Calculated properties

crystal & symmetry & system & method & result \\
\hline
monoclinic ZrCaP$_2$O$_8$ & #12 & - & rMS-RPBEl & volume 14 Å³ per atom \\
FrK2TaO4 & I-42m & - & HSE06+BSE & binding energy of the lowest direct exciton 0.934 eV; refractive index at 589 nm with excitons 1.752 \\
tetragonal Al$_2$Ga$_4$P$_3$As$_3$ & #115 & uniaxially strained by +1.5% along [100] & TASK & calculated band gap 2.1 eV \\
trigonal indium gallium phosphide In$_2$GaP$_3$ & #156 & - & vdW-DF2 & volume 26 Å³ per atom \\